{"compound": "process BeF(g) + e⁻ → Be⁺(g) + F(g) + 2e⁻", "method": "B2GP-PLYP-D3(BJ)//ωB97X-D3(BJ)", "remark": "not checked against measurements", "reaction threshold energy from thermochemistry at 0 K [eV]": 14.84}